DFT results

| crystal | symmetry | case | method | remark | result |
|---|---|---|---|---|---|
| Sc4GaGeC2 | P-6m2, hexagonal | - | BEEF-vdW | - | average DOS within approximately ±0.2 eV of the Fermi level 0.400 states/eV per atom |
| SrGe | - | thin (001)-oriented layer, ~10 Å thick | r2SCAN meta-GGA | doubtful | average DOS within approximately ±0.2 eV of the Fermi level 0.282 states/eV per atom |
| WCr3Al2C2(11-20) surface | P3m1, trigonal | 4.3 Å thick | r2SCAN meta-GGA | - | average DOS within approximately ±0.2 eV of the Fermi level 0.429 states/eV per atom; spin polarisation near the Fermi level 45.94 %; maximum local spin moment 2.762 Bohr magnetons |
| VNi3 | Pmmn | (100) surface, 8.1 Å film | r2SCAN+rVV10 | - | average DOS within approximately ±0.2 eV of the Fermi level 0.836 states/eV per atom |
| Y4AgZn(101) surface | P4/mmm, tetragonal | 10.2 Å thick | vdW-DF3-opt2 | - | average DOS within approximately ±0.2 eV of the Fermi level 1.448 states/eV per atom |
| MgZrZn2 | P4/mmm | (110) surface, 8.7 Å film | DFT-LDA | - | average DOS within approximately ±0.2 eV of the Fermi level 0.669 states/eV per atom |
| Y3Ni2CuAl3 | P-62m, hexagonal | - | HSE06 hybrid DFT | - | average DOS within approximately ±0.2 eV of the Fermi level 0.484 states/eV per atom |
| MnPd4Cu4 | - | thin (110)-oriented layer, thickness t ≈ 11 Å (ordered-cell indices), Zn substitution at the outermost Cu sites | HSE06 hybrid DFT | - | average DOS within approximately ±0.2 eV of the Fermi level 0.216 states/eV per atom; spin polarisation near the Fermi level -4.40 %; maximum local spin moment 4.274 Bohr magnetons |